{"compound": "Ni3Bi2S2", "space_group": "F222", "method": "r²SCAN", "magnetic moment per atom [μ_B/atom]": 0.0}
{"compound": "CuSeO4", "space_group": "No. 85", "method": "r²SCAN", "calculated E_gap [eV]": 1.8}
{"compound": "UAu2Ga2", "space_group": "No. 139", "method": "GGA-PBE", "formation enthalpy [eV per atom]": -0.2}
{"compound": "Ni4SnAs3", "space_group": "No. 44", "method": "r²SCAN", "cell volume per atom [Å³ per atom]": 15}
{"compound": "LaFe2H7", "space_group": "No. 191", "system": "spin-unpolarized", "method": "r²SCAN", "calculated E_gap [eV]": 0.0}
{"compound": "VRhGe", "space_group": "Pnma", "system": "no spin", "method": "r²SCAN", "shear modulus [GPa]": 76, "modulus of elasticity [GPa]": 202}
{"compound": "Nb2NH", "space_group": "P3m1", "method": "r²SCAN", "calculated E_gap [eV]": 0.0}
{"compound": "Tl2GeF6", "space_group": "No. 164", "method": "PBE0", "magnetic moment per atom [μ_B/atom]": 0.0}
{"compound": "Na2MgH4", "space_group": "Cmce", "method": "r²SCAN", "formation enthalpy [eV per atom]": -0.3}
{"compound": "Co3AuN", "space_group": "No. 221", "method": "r²SCAN", "formation enthalpy [eV per atom]": 0.0}
{"compound": "BaSeS", "space_group": "Cc", "method": "r²SCAN", "volumetric mass density [g/cm³]": 4.32, "decomposition energy (negative if stable) [meV/atom]": 18, "cohesive energy per atom [eV per atom]": 4.14}
{"compound": "CuCd2AlTe4", "space_group": "No. 82", "method": "HSE", "calculated E_gap [eV]": 1.7}
{"compound": "NaSi2BO6", "space_group": "C2", "method": "r²SCAN", "volumetric mass density [g/cm³]": 2.62, "cohesive energy per atom [eV per atom]": 6.14}
{"compound": "Na2(NO2)(NO3)", "space_group": "P1", "method": "r²SCAN", "cell volume per atom [Å³ per atom]": 13}
{"compound": "wolframite-type FeVO4", "space_group": "P2/c", "lab value": "FeVO4 (phase not stated): density = 3.65 g/cm³ (crystalline phase)", "method": "GGA-PBE", "volumetric mass density [g/cm³]": 4.67, "cohesive energy per atom [eV per atom]": 5.61}
{"compound": "Mn2Co4SbAs", "space_group": "No. 123", "method": "r²SCAN", "magnetic moment per atom [μ_B/atom]": 1.5}